InVO<sub>4</sub>, film with its surfaces parallel to the (001) planes, about 7 Å thick, with Se for the outermost O / GGA-PBEsol / net magnetic moment 0.1 μB per atom
hexagonal V<sub>4</sub>ZnC<sub>2</sub>S (space group P-6m2, hexagonal) / r²SCAN / lattice constant a 3.015 Å / lattice constant c 11.72 Å / density 5.856 g/cm³ / mean distance to the nearest neighbour 2.158 Å / shortest distance between two atoms 1.997 Å
orthorhombic Hf<sub>2</sub>Zr<sub>6</sub>AsP<sub>7</sub> (space group Fmm2, orthorhombic), close pair / r²SCAN (remark: doubtful: the reference from which the result counts may be unsound) / interaction energy of the pair (negative for attraction) -0.021 eV
MgCd3HgTe5 (space group Cm), (010) surface, 9.2 Å film / r²SCAN / mean distance to the nearest neighbour 2.778 Å / distance between the film's outermost nuclei 7.531 Å / shortest distance between two atoms 2.744 Å
tetragonal Ce<sub>4</sub>Te<sub>3</sub>SeF<sub>4</sub> (space group I4mm, tetragonal) / GGA-PBEsol / volume 21 Å³ per atom
SrRhGa (space group P4/nmm), (101) surface, 3.7 Å film / LDA (remark: doubtful: it includes the strain energy of another functional's geometry) / surface energy 1.2 J/m²
triclinic Ag<sub>5</sub>In<sub>2</sub>Sn<sub>2</sub>(010) (space group P-1, triclinic), 10.2 Å film / HISS (remark: doubtful) / density of states within about 0.2 eV of the Fermi level 0.266 states/eV per atom
tetragonal Sr<sub>3</sub>Nb<sub>2</sub>O<sub>7</sub> (space group I4/mmm, tetragonal), substitutional vanadium on the Nb site, 1 in 4 / r²SCAN / lattice constant a 4.007 Å / lattice constant c 20.56 Å / mean distance from the doped site to its 6 nearest neighbours 2.035 Å / change in volume per atom -1.637 %